DFT results

Calculations on P63mc CdSe(0001)A on P63/mmc WSe2(0001) with r2SCAN+rVV10 with HSE06 band edges yield a valence-band offset (CdSe minus WSe2) of -0.319 eV and a conduction-band offset (CdSe minus WSe2) of -0.278 eV.

Calculations on SnS2(0001) with a SrO(100) overlayer with r2SCAN+rVV10 with HSE06 band edges yield a valence-band offset (SrO minus SnS2) of 0.971 eV and a conduction-band offset (SrO minus SnS2) of 3.46 eV.

With r2SCAN+rVV10 with HSE06 band edges, we obtain for Fm-3m ZrO2(111) on P63/mmc K3P(0001) a valence-band offset (ZrO2 minus K3P) of -4.29 eV and a conduction-band offset (ZrO2 minus K3P) of -0.168 eV.

With r2SCAN+rVV10 with HSE06 band edges, we obtain for BaSe(100) with a BaS(100) overlayer, coincidence cell 2 a valence-band offset (BaS minus BaSe) of -0.507 eV and a conduction-band offset (BaS minus BaSe) of -0.109 eV.

Calculations on FeAs2(101) with an orthorhombic BaTiO3(010) overlayer with r2SCAN+rVV10 with HSE06 band edges yield a valence-band offset (BaTiO3 minus FeAs2) of -2.78 eV and a conduction-band offset (BaTiO3 minus FeAs2) of -0.592 eV.

Calculations on CsPbF3(100) with a CsF(100) overlayer with r2SCAN+rVV10 with HSE06 band edges yield a valence-band offset (CsF minus CsPbF3) of -3.57 eV and a conduction-band offset (CsF minus CsPbF3) of 1.02 eV.

With r2SCAN+rVV10 with HSE06 band edges, we obtain for Xe(100) with a MgO(100) overlayer a valence-band offset (MgO minus Xe) of 1.92 eV and a conduction-band offset (MgO minus Xe) of 1.65 eV.

With r2SCAN+rVV10 with HSE06 band edges, we obtain for Au2O3(110) with an As2Se3(010) overlayer a valence-band offset (As2Se3 minus Au2O3) of 0.749 eV and a conduction-band offset (As2Se3 minus Au2O3) of 0.213 eV.

Calculations on orthorhombic BaTiO3(010) with an Al2TiO5(010) overlayer with r2SCAN+rVV10 with HSE06 band edges yield a valence-band offset (Al2TiO5 minus BaTiO3) of -0.397 eV and a conduction-band offset (Al2TiO5 minus BaTiO3) of 0.809 eV.

With r2SCAN+rVV10 with HSE06 band edges, we obtain for F-43m CdTe(100) on P4/nmm ThOS(001) a valence-band offset (CdTe minus ThOS) of 1.80 eV and a conduction-band offset (CdTe minus ThOS) of 1.25 eV.

Calculations on Pna21 ZnSiN2(100) on C2/m HgCdO2(100) with r2SCAN+rVV10 with HSE06 band edges yield a valence-band offset (ZnSiN2 minus HgCdO2) of 0.257 eV and a conduction-band offset (ZnSiN2 minus HgCdO2) of 3.29 eV.

Calculations on Si(111) with a Cu2CdSiSe4(010) overlayer with r2SCAN+rVV10 with HSE06 band edges yield a valence-band offset (Cu2CdSiSe4 minus Si) of -0.888 eV and a conduction-band offset (Cu2CdSiSe4 minus Si) of -0.430 eV.

Calculations on Sr2SnS4(010) with a CuGaS2(110) overlayer, coincidence cell 2 with r2SCAN+rVV10 with HSE06 band edges yield a valence-band offset (CuGaS2 minus Sr2SnS4) of 1.04 eV and a conduction-band offset (CuGaS2 minus Sr2SnS4) of -0.366 eV.

Calculations on Pnma YCuS2(100) on P42/mnm MgF2(110) with r2SCAN+rVV10 with HSE06 band edges yield a valence-band offset (YCuS2 minus MgF2) of 5.31 eV and a conduction-band offset (YCuS2 minus MgF2) of -1.67 eV.

Calculations on Sr2PdO3(101) with a CaF2(111) overlayer, coincidence cell 2 with r2SCAN+rVV10 with HSE06 band edges yield a valence-band offset (CaF2 minus Sr2PdO3) of -5.20 eV and a conduction-band offset (CaF2 minus Sr2PdO3) of 2.26 eV.

With r2SCAN+rVV10 with HSE06 band edges, we obtain for Fddd SrN6(001) on F-43m InP(100), fit 2 a valence-band offset (SrN6 minus InP) of -1.51 eV and a conduction-band offset (SrN6 minus InP) of 2.02 eV.

Calculations on Ca2SnO4(101) with an AlInP2(100) [zincblende (110)] overlayer with r2SCAN+rVV10 with HSE06 band edges yield a valence-band offset (AlInP2 minus Ca2SnO4) of 2.40 eV and a conduction-band offset (AlInP2 minus Ca2SnO4) of 0.109 eV.

With r2SCAN+rVV10 with HSE06 band edges, we obtain for MgS(100) with a FeS2(100) overlayer a valence-band offset (FeS2 minus MgS) of 0.239 eV and a conduction-band offset (FeS2 minus MgS) of -1.36 eV.

With r2SCAN+rVV10 with HSE06 band edges, we obtain for trigonal SiO2(10-10) with a Na3Sb(10-10) overlayer a valence-band offset (Na3Sb minus SiO2) of 4.02 eV and a conduction-band offset (Na3Sb minus SiO2) of -2.95 eV.

Calculations on RbBr(100) with a LiO(10-12) overlayer with r2SCAN+rVV10 with HSE06 band edges yield a valence-band offset (LiO minus RbBr) of 1.06 eV and a conduction-band offset (LiO minus RbBr) of 0.0624 eV.

With r2SCAN+rVV10 with HSE06 band edges, we obtain for R-3m Bi2Te3(0001) on R-3m NaYS2(0001) a valence-band offset (Bi2Te3 minus NaYS2) of -0.281 eV and a conduction-band offset (Bi2Te3 minus NaYS2) of -3.20 eV.

With r2SCAN+rVV10 with HSE06 band edges, we obtain for Ga2AsP(100) [zincblende (110)] with a Sr3As4(010) overlayer a valence-band offset (Sr3As4 minus Ga2AsP) of 0.302 eV and a conduction-band offset (Sr3As4 minus Ga2AsP) of -0.327 eV.

With r2SCAN+rVV10 with HSE06 band edges, we obtain for ThO2(111) with an Al4C3(0001) overlayer a valence-band offset (Al4C3 minus ThO2) of 2.74 eV and a conduction-band offset (Al4C3 minus ThO2) of -1.15 eV.

Calculations on Sb2Se3(101) with a ZnAs2(100) overlayer with r2SCAN+rVV10 with HSE06 band edges yield a valence-band offset (ZnAs2 minus Sb2Se3) of 0.916 eV and a conduction-band offset (ZnAs2 minus Sb2Se3) of 0.455 eV.